Computed values

r²SCAN gives Fe9Ge2As in P63/mmc a density of 8.06 g/cm^3, a formation energy ΔEcp relative to the most competing phases of 43 meV/atom, a cohesive energy per atom of 4.42 eV/atom and a DOS(EF) of 0.53 per eV per atom. r²SCAN predicts that lanthanum disilicide (LaSi2) in P4332 has a magnetization M of 0.00 μB per atom.